Compound & Case & Method & Remark & Result \\
\hline
reaction MoCp(CO)2(NO)* → Mo(CO)2(NO)* + (Cp)* on Mo(110) precovered with 4.6 NH per nm² & periodic surface cell of 1.75 square nanometres & harmonic transition-state theory on r²SCAN+rVV10//rev-vdW-DF2 & the same calculation in rev-vdW-DF2 missed its lab check on clean surfaces' barriers; an adsorbed state may be short-lived; the barrier may be far too high, as the path may not begin at the reactant's lowest pose; DFT didn't follow the whole path; may be too fast, as any rise to the separated fragments isn't counted & log10 of the forward rate constant in s⁻¹ at 200 °C -15.6; log10 of the forward rate constant in s⁻¹ at 300 °C -10.5; log10 of the forward rate constant in s⁻¹ at 400 °C -6.9 \\
surface reaction Al(CH3O)I2* → AlI2* + CH3O* over Al-terminated D0_23-ZrAl3(110) & - & harmonic transition-state theory on r²SCAN+rVV10//rev-vdW-DF2 & the same calculation in rev-vdW-DF2 missed its lab check on barriers & log10 of the forward rate constant in s⁻¹ at 200 °C 4.2; log10 of the forward rate constant in s⁻¹ at 300 °C 5.8; log10 of the forward rate constant in s⁻¹ at 400 °C 6.8; 300 °C reverse rate constant per site at unit coverages, log10(k/s⁻¹) 7.9; log10 γ at 300 °C, γ = reaction probability per gas-surface collision 0.0 \\
surface reaction (CH3)2NNH2* → N(CH3)2* + NH2* on Ir(111) precovered with 1.9 (Cp)/nm² & periodic surface cell of 1.61 square nanometres & harmonic transition-state theory on optB88-vdW//rev-vdW-DF2 & the same calculation in rev-vdW-DF2 missed its lab check on clean surfaces' barriers; the layer has a lower arrangement that the search missed; may be too fast, as any rise to the separated fragments isn't counted & log10 of the forward rate constant in s⁻¹ at 200 °C 9.9; log10 of the forward rate constant in s⁻¹ at 300 °C 10.4; log10 of the forward rate constant in s⁻¹ at 400 °C 10.7 \\
reaction MoF6* + SiI3* → MoF5* + SiFI3* on Mo/Si-terminated tetragonal MoSi2(110) & - & harmonic transition-state theory on rev-vdW-DF2 & this method missed its lab check on barriers; the path may rise further; only an estimate, as no saddle converged & log10 of the forward rate constant in site⁻¹ s⁻¹ at 200 °C and unit coverages 9.0; log10 of the forward rate constant in site⁻¹ s⁻¹ at 300 °C and unit coverages 9.7; log10 of the forward rate constant in site⁻¹ s⁻¹ at 400 °C and unit coverages 10.2; 300 °C reverse rate constant per site at unit coverages, log10(k/s⁻¹) -7.2 \\
the reaction RhCp(CO)2* → Rh(CO)2* + (Cp)* on Rh(211) precovered with 7.9 NH per nm² & 1.78 nm² cell & harmonic transition-state theory on optB88-vdW//rev-vdW-DF2 & the same calculation in rev-vdW-DF2 missed its lab check on clean surfaces' barriers; an adsorbate's ring lies on the surface, and has nearly left its metal; may be too fast, as any rise to the separated fragments isn't counted & log10 of the forward rate constant in s⁻¹ at 200 °C 3.2; log10 of the forward rate constant in s⁻¹ at 300 °C 4.9; log10 of the forward rate constant in s⁻¹ at 400 °C 6.1 \\
reaction Ti(CH3CH(CH3)O)4* → Ti(CH3CH(CH3)O)3* + CH3CH(CH3)O* on Si-terminated C54-TiSi2(111) precovered with 8.8 Si per nm² & periodic surface cell of 1.82 square nanometres & harmonic transition-state theory on optB88-vdW//rev-vdW-DF2 & the same calculation in rev-vdW-DF2 missed its lab check on clean surfaces' barriers; the search may have missed a lower arrangement of the layer; the path may rise further; only an estimate, as no saddle converged; may be too fast, as any rise to the separated fragments isn't counted & log10 of the forward rate constant in s⁻¹ at 200 °C 8.4; log10 of the forward rate constant in s⁻¹ at 300 °C 9.1; log10 of the forward rate constant in s⁻¹ at 400 °C 9.6; log10 γ at 300 °C, γ = reaction probability per gas-surface collision 0.0 \\
*CH3N(CH)CH2 → *CH3NCH2 + *CH on the Al-terminated (10-11) facet of Ni2Al3 & - & harmonic transition-state theory on optB88-vdW//rev-vdW-DF2 & the same calculation in rev-vdW-DF2 missed its lab check on barriers & log10 of the forward rate constant in s⁻¹ at 200 °C 4.3; log10 of the forward rate constant in s⁻¹ at 300 °C 6.0; log10 of the forward rate constant in s⁻¹ at 400 °C 7.2; 300 °C reverse rate constant per site at unit coverages, log10(k/s⁻¹) -8.0 \\
CH3CH(CH3)OH* → CH3CH(CH2)OH* + H* step on an Ru(0001) slab with 1.9 chd per nm² already adsorbed & 1.59 nm² cell, chd: 1,3-cyclohexadiene & harmonic transition-state theory on optB88-vdW//rev-vdW-DF2 & the same calculation in rev-vdW-DF2 missed its lab check on clean surfaces' barriers; may be too fast, as any rise to the separated fragments isn't counted & log10 of the forward rate constant in s⁻¹ at 200 °C 4.1; log10 of the forward rate constant in s⁻¹ at 300 °C 5.5; log10 of the forward rate constant in s⁻¹ at 400 °C 6.5 \\
reaction Al(dmap)Cl2* → AlCl2* + dmap* on Al-terminated NiAl(100) & dmap: 1-dimethylamino-2-propoxide & harmonic transition-state theory on optB88-vdW//rev-vdW-DF2 & the same calculation in rev-vdW-DF2 missed its lab check on barriers; only an estimate, as no saddle converged; further bonds break past the saddle & log10 of the forward rate constant in s⁻¹ at 200 °C -0.3; log10 of the forward rate constant in s⁻¹ at 300 °C 2.2; log10 of the forward rate constant in s⁻¹ at 400 °C 4.0; 300 °C reverse rate constant per site at unit coverages, log10(k/s⁻¹) 3.3; log10 γ at 300 °C, γ = reaction probability per gas-surface collision 0.0 \\
SiCl4* → SiCl3* + Cl* step on Si-terminated CoSi2(111) at a CH2CHCH2 precoverage of 6.3 nm⁻² & periodic surface cell of 1.12 square nanometres & harmonic transition-state theory on rev-vdW-DF2 & this method missed its lab check on clean surfaces' barriers; the surface itself rearranges; the barrier may be too high, as the path starts above the reactants' lowest state; the layer rearranges into a higher form than its reference, and a lower one may exist; the search may have missed a lower arrangement of the layer; the barrier may be too low, as DFT didn't follow the whole path; may be too fast, as any rise to the separated fragments isn't counted & log10 of the forward rate constant in s⁻¹ at 200 °C -12.4; log10 of the forward rate constant in s⁻¹ at 300 °C -8.0; log10 of the forward rate constant in s⁻¹ at 400 °C -4.9 \\